{"compound": "InGaZnO₄ in the amorphous state", "system": "Zn atom (bonded to 4 O; 2.63 Å from the defect) at an O vacancy (charge +2; the missing O was bonded to 1 Ga and 3 Zn; nearest metals Zn at 2.1 Å, Zn at 2.6 Å, Zn at 2.7 Å, Ga at 2.9 Å and In at 3.5 Å)", "method": "DFT-r2SCAN", "remark": "not checked against measurements; a learned potential made the glass; without the cell's charged background, about 0.2 eV higher per unit of positive charge; with the core hole its sign may differ", "Zn 1s binding energy shift in the initial-state approximation, relative to the Zn mean in the pristine film [eV]": 0.63, "initial-state contribution to the Zn 1s binding energy shift, referenced to the same atom with no defect present [eV]": 0.49}